Calculated properties

Within HISS, TiPd4Ni3Ge4 (space group P-42m) is found to have a calculated band-gap energy of 0.00 eV.
The (1 0 1) face of tetragonal Co4 Ga1 Sc5 (space group P4/mmm, tetragonal) (9.2 Å slab) was studied in rev-vdW-DF2, where its N(E) within ~0.2 eV of E_F equals 0.742 states/eV per atom and its highest spin moment of any atom equals 0.921 Bohr magnetons.